| formula | symmetry | system | method | theoretical gap between filled and empty levels [eV] |
|---|---|---|---|---|
| Mg2ZrTiO6 | P4mm, #99 | Ta substituting for Ti, 1 in 4 | HSE06 | 0.000 |
| kesterite-type Cu2ZnSnS4 | - | Hf substituting for Cu (site 1 of 2), 1 in 8 | r2SCAN | 0.000 |
| SrAg2SiTe4 | I222, #23 | Ga substituting for Si, 1 in 4 | HSE06 | 0.000 |
| Sn3Br2I4 | P-3m1, #164 | neutral Li interstitial defect, 36-atom cell | DD-r2SCANH | 0.000 |